Simulation summary

We ran r²SCAN+rVV10 on C10H18N2O7Zn in P-1, #2 and found that its energy above hull is 93 meV/atom, its cohesive energy is 4.54 eV/atom and its density is 1.73 g/cm³.
We ran DFT-r2SCAN on PtAu in Cmmm, #65 and found that its states at the Fermi level is 0.53 per eV per atom.